First-principles data

| Formula | Space group | Functional | Phonon free energy at 50 K [meV/atom] | Phonon free energy at 100 K [meV/atom] | Phonon free energy at 200 K [meV/atom] | Phonon free energy at 298 K [meV/atom] | Phonon free energy at 600 K [meV/atom] | Phonon free energy at 1000 K [meV/atom] |
|---|---|---|---|---|---|---|---|---|
| D019 WCo3 | P6_3/mmc, #194 | r²SCAN | 39 | 37 | 23 | 0.0 | -115 | -325 |
| InTaS2 | P-6m2 | r²SCAN | 37 | 33 | 13 | -16 | -147 | -380 |
| MnIn(BO3)2 | P-1 | r²SCAN+U | 99 | 98 | 92 | 81 | 15 | -123 |
| SrMg2P2 | P-3m1, #164 | r²SCAN | 41 | 38 | 25 | 2 | -111 | -320 |
| CeNi2As2 | P4/nmm, #129 | r²SCAN | 28 | 24 | 4 | -27 | -167 | -411 |
| Ba7Sn(BO3)6 | R-3, #148 | r²SCAN | 82 | 80 | 68 | 49 | -43 | -216 |
| KAuO | I4/mmm | r²SCAN | 39 | 34 | 13 | -18 | -154 | -391 |
| K2Co(H2P2O7)2·2H2O | P-1 | r²SCAN+U | 143 | 142 | 134 | 120 | 53 | -82 |
| Sr2Ca2BiSbO | I4mm, #107 | r²SCAN+rVV10 | 27 | 22 | 0.0 | -33 | -179 | -432 |
| Ag6CoF12 | P-1 | r²SCAN+U | 34 | 30 | 10 | -20 | -155 | -392 |
| MgRu2O6 | P-31m, #162 | r²SCAN | 70 | 69 | 61 | 47 | -33 | -194 |
| MgZn2S3 | Cmc2_1, #36 | r²SCAN | 41 | 38 | 24 | -1 | -117 | -329 |